Simulation summary

PBE run on Ta3VO10 (Pm), biaxially strained by -0.8% in the (001) plane finished: mean atomic volume = 13.6 Å³ per atom
PBEsol run on NiCu7 (C2/m), biaxially strained by -1.2% in the (001) plane finished: a = 8.607 angstrom, unit cell dimension b = 4.983 angstrom, cell length c = 4.377 angstrom, density = 9.417 g/cm3, average nearest-neighbor distance ⟨dNN⟩ = 2.482 angstrom, minimum first-shell distance around Cu = 2.476 angstrom
AM05 run on 2H-gallium arsenide, uniaxially strained by +1.2% along [0001] finished: strain energy = 1.430 meV/atom, uniaxial stress σ (positive in tension) = 1.629 GPa
PET-OMat-S (machine-learned potential) run on VSn2 (P6422), +3.6% uniaxial strain along [0001], other dimensions held finished: strain energy = 11.89 meV/atom, uniaxial stress σ (positive in tension) = 5.159 GPa
HSE06@PBE run on Li2HfMoO6 (R3), uniaxially strained by -0.5% along [0001] finished: theoretical minimum direct band gap = 4.444 eV
PBE run on TiMoMn2 (Fm-3m) (remark: without LO-TO splitting) finished: highest phonon wavenumber at q = 0 (without LO–TO splitting) = 275 cm⁻¹
PBEsol run on Ti2AgCu (P4mm), biaxially strained by +1.5% in the (001) plane (remark: doubtful: it includes the strain energy of another functional's geometry) finished: strain energy = 8.660 meV/atom
PBE+U run on Cr8AgO13 (R-3) finished: a = 7.824 angstrom, cell length c = 13.92 angstrom
MACE-MPA-0 (machine-learned potential) run on 2H-silicon carbide, +2% equibiaxial strain in (11-20), other strain components zero finished: strain energy = 14.47 meV/atom, half-trace of the in-plane stress tensor (compression negative) = 10.52 GPa
PBE run on LiI (P63/mmc) finished: theoretical minimum direct band gap = 4.250 eV [measured: LiI (rock salt, Fm-3m): band gap = 6.1 eV (mostly low-temperature values)]
r²SCAN+D4 run on InSbSeTe2 (R3m) (remark: doubtful: it includes the strain energy of another functional's geometry) finished: E_form = -0.32 eV atom⁻¹
LAK run on VNb2TaO8 (Cmm2) finished: theoretical band-gap energy = 0.00 eV
WC run on La3TiSc2O9 (Cmmm) finished: electronic density of states near the Fermi level (within about 0.4 eV) = 0.455 states/eV per atom, spin polarization near the Fermi level = 15.08 %, highest spin moment of any atom = 0.260 Bohr magnetons
LDA run on VSi (Cmmm) finished: mean atomic volume = 12.4 Å³ per atom
PBEsol run on baddeleyite-type titanium dioxide, 16 GPa finished: mh* (harmonic average over directions) = 1.056 m_e [measured: TiO2 (anatase, I41/amd) at ambient pressure: hole mass = 0.8 m_e (298 K)]
r²SCAN run on W3MoSe3Te5 (Pm), uniaxially strained by +1.6% along [010] finished: electronic density of states near the Fermi level (within about 0.4 eV) = 0.223 states/eV per atom
r²SCAN run on zircon-type thulium vanadate, uniaxially strained by +2% along [110] finished: highest spin moment of any atom = 1.912 Bohr magnetons
PBEsol run on GaAlNAs (Pmm2) (remark: doubtful) finished: electronic density of states near the Fermi level (within about 0.2 eV) = 0.160 states/eV per atom
PBEsol run on ordered Ba0.5Ca0.5H2 (Pmn2_1) finished: lowest optical phonon frequency at Γ (imaginary shown as negative) = 65.16 cm⁻¹
PBE run on ScTaS2 (P-3m1), biaxially strained by +1.5% in the (11-20) plane finished: lattice strain perpendicular to the (11-20) planes = -1.384 %
r²SCAN+D3(BJ) run on β-silver telluride, [010], [100] shear strain component = +4.5% (remark: doubtful) finished: electronic density of states near the Fermi level (within about 0.4 eV) = 0.041 states/eV per atom
PBEsol run on Pb2SnTiO6 (Pmm2), [100], [001] shear strain component = +2.25% finished: me* = 0.69 m_e
r²SCAN run on In3AlP2Sb2 (R3m) finished: E_form = -0.24 eV atom⁻¹
PBEsol run on molybdenum ditelluride, 2D sheet, biaxial in-plane strain ε = +4% finished: E_vac − E_VBM = 5.08 eV